Simulation summary

[HSE06] trigonal Mg3Nb6O11 in P-3m1, (01-11) slab, top layer Nb4O5, then Mg, from the bulk band edges: E_vac − E_VBM = 4.2 eV
[HSE06] Cd2Zn2TeSe3 in C2, (11-1) surface, ending in CdSe over ZnSe, from the bulk band edges: E_vac − E_VBM = 6.0 eV
[r2SCAN] tetragonal MgZn2BeO4 in I-42m, (110) slab, top layer MgBeO2, then O, from the bulk band edges: E_vac − E_VBM = 6.0 eV
[r2SCAN] monoclinic In2Ti2O7 in C2/m, (010) slab, top layer In, then 2 O, from the bulk band edges: E_vac − E_VBM = 7.3 eV
[r2SCAN+rVV10] cubic In7GaP8 in F-43m, (110) slab, top layer In3GaP4, then P, from the bulk band edges: E_vac − E_VBM = 5.5 eV
[HSE06] rhombohedral MgCdTeSe in R3m, (11-20) slab, top layer MgCdTeSe, then MgCdTeSe, from the bulk band edges: E_vac − E_VBM = 5.7 eV
[r2SCAN] monoclinic Gd4Al4O11 in Pm, (010) slab, top layer a half-occupied layer of Gd2O, then 2 O, from the bulk band edges: E_vac − E_VBM = 2.4 eV
[HSE06] monoclinic BiScSe3 in P2_1/m, (10-2) slab, top layer Se, then Se and Sc, from the bulk band edges: E_vac − E_VBM = 5.5 eV
[r2SCAN] Cu2CdSiTe2S2 in C2, (110) surface, ending in half a plane of Te over Cu, from the bulk band edges: E_vac − E_VBM = 5.3 eV
[r2SCAN+rVV10] monoclinic C12H8N4S4Zn in C2/c, (100) slab, top layer S, then CH, from the bulk band edges: E_vac − E_VBM = 6.6 eV
[HSE06] tetragonal AgCuInGaTe4 in I-4, (101) slab, top layer Te, then In, from the bulk band edges: E_vac − E_VBM = 5.3 eV
[HSE06] monoclinic MnTiVSe2S2 in Cm, (201) slab, top layer a half-occupied layer of Mn, then S, from the bulk band edges: E_vac − E_VBM = 5.0 eV